DFT-PBE gives Ge3Sn2SiN8 (Pm) an energy of mixing from Ge3Si3N8 and Ge3Sn3N8 in the Pm structure of 14.70 meV/atom.